| Formula | Space group | Method | Result |
|---|---|---|---|
| K₂Cu₂GeS₄ | No. 13 | DFT (r2SCAN) | conduction-band density-of-states effective mass 0.46 mₑ; effective conduction band density of states (300 K) 7.9e+18 cm⁻³; CB1–CB2 separation 0.37 eV; valence-band hole effective mass 2.8 mₑ; density-of-states mass m_d* for holes 8.5 mₑ; effective valence band density of states (300 K) 6.2e+20 cm⁻³ |
| Cs2HgPu3O12 | C2/m | DFT (r2SCAN) | conduction-band density-of-states effective mass 5.4 mₑ; effective conduction band density of states (300 K) 3.2e+20 cm⁻³; energy separation to the next conduction band of the same spin 0.09 eV; energy offset to the CBM of the other spin channel 0.14 eV; valence-band hole effective mass 4.5 mₑ; density-of-states mass m_d* for holes 2.7 mₑ |
| Ba₂H₃I | No. 164 | DFT (r2SCAN) | conduction-band density-of-states effective mass 1.2 mₑ; effective conduction band density of states (300 K) 3.2e+19 cm⁻³; CB1–CB2 separation 0.51 eV; valence-band hole effective mass 0.49 mₑ; density-of-states mass m_d* for holes 1.0 mₑ; effective valence band density of states (300 K) 2.5e+19 cm⁻³ |
| LaNdCu₂O₂S₂ | No. 99 | DFT (r2SCAN) | conduction-band density-of-states effective mass 1.1 mₑ; effective conduction band density of states (300 K) 2.7e+19 cm⁻³; CB1–CB2 separation 0.01 eV; valence-band hole effective mass 1.2 mₑ; density-of-states mass m_d* for holes 2.6 mₑ; effective valence band density of states (300 K) 1.1e+20 cm⁻³ |
| Y2HfS5 | Pnma | DFT (r2SCAN) | conduction-band density-of-states effective mass 0.74 mₑ; effective conduction band density of states (300 K) 1.6e+19 cm⁻³; CB1–CB2 separation 0.38 eV; valence-band hole effective mass 0.75 mₑ; density-of-states mass m_d* for holes 0.71 mₑ; effective valence band density of states (300 K) 1.5e+19 cm⁻³ |
| LaTcO₄Cl | No. 12 | DFT (r2SCAN) | conduction-band density-of-states effective mass 2.8 mₑ; effective conduction band density of states (300 K) 1.2e+20 cm⁻³; energy separation to the next conduction band of the same spin 0.21 eV; density-of-states mass m_d* for holes 28 mₑ; effective valence band density of states (300 K) 3.7e+21 cm⁻³; energy separation to the next valence band of the same spin 0.00 eV |
| Ba2Eu2ZnPtO8 | Pnma | DFT (r2SCAN) | conduction-band density-of-states effective mass 12 mₑ; effective conduction band density of states (300 K) 1.1e+21 cm⁻³; energy separation to the next conduction band of the same spin 0.00 eV; energy offset to the CBM of the other spin channel 2.18 eV; valence-band hole effective mass 10 mₑ; density-of-states mass m_d* for holes 8.1 mₑ |
| GaNbF6 | R-3 | DFT (r2SCAN) | conduction-band density-of-states effective mass 14 mₑ; effective conduction band density of states (300 K) 1.2e+21 cm⁻³; CB1–CB2 separation 0.02 eV; valence-band hole effective mass 1.7 mₑ; density-of-states mass m_d* for holes 3.7 mₑ; effective valence band density of states (300 K) 1.8e+20 cm⁻³ |
| BaCuCmS₃ | No. 63 | DFT (r2SCAN) | conduction-band density-of-states effective mass 0.68 mₑ; effective conduction band density of states (300 K) 1.4e+19 cm⁻³; energy separation to the next conduction band of the same spin 0.48 eV; valence-band hole effective mass 1.4 mₑ; density-of-states mass m_d* for holes 1.5 mₑ; effective valence band density of states (300 K) 4.5e+19 cm⁻³ |
| BiMgGaS4 | Imma | DFT (r2SCAN) | conduction-band density-of-states effective mass 0.25 mₑ; effective conduction band density of states (300 K) 3.1e+18 cm⁻³; CB1–CB2 separation 0.91 eV; valence-band hole effective mass 0.61 mₑ; density-of-states mass m_d* for holes 0.77 mₑ; effective valence band density of states (300 K) 1.7e+19 cm⁻³ |
| NaIrIO₆ | No. 149 | DFT (r2SCAN) | conduction-band density-of-states effective mass 10 mₑ; effective conduction band density of states (300 K) 8.4e+20 cm⁻³; energy separation to the next conduction band of the same spin 1.35 eV; valence-band hole effective mass 3.0 mₑ; density-of-states mass m_d* for holes 3.6 mₑ; effective valence band density of states (300 K) 1.7e+20 cm⁻³ |
| Eu2Re6S11 | R-3c | DFT (r2SCAN) | conduction-band density-of-states effective mass 5.7 mₑ; effective conduction band density of states (300 K) 3.4e+20 cm⁻³; energy separation to the next conduction band of the same spin 0.00 eV; energy offset to the CBM of the other spin channel 0.06 eV; density-of-states mass m_d* for holes 22 mₑ; effective valence band density of states (300 K) 2.6e+21 cm⁻³ |